At the r2SCAN level, a TiMn₂ Laves phase(101̄2) slab shows a work function φ of 3.86 eV.

At the r2SCAN+rVV10 level, Pb₆S₅ (C2/m) shows a ΔEf of -0.51 eV per atom.